Calculated properties

Zr2N (P42/mnm), (110) surface; the study of adsorption in HSE06+D4 (starting from r2SCAN's structures); CO adsorption energy (HSE06+D4) -2.58 eV
Mn2As3O6Br (P2/c), (010) surface; the study of adsorption in HSE06+D4 (starting from r2SCAN's structures); CO adsorption energy (HSE06+D4) -0.08 eV
(0001)-oriented AlGeTe3 surface (#162); the study of adsorption in HSE06+D4 (starting from r2SCAN+rVV10's structures); CO adsorption energy (HSE06+D4) -0.09 eV
(110)-oriented Al2SiTe surface (#122); the study of adsorption in HSE06+D4 (starting from r2SCAN's structures); CO adsorption energy (HSE06+D4) -0.70 eV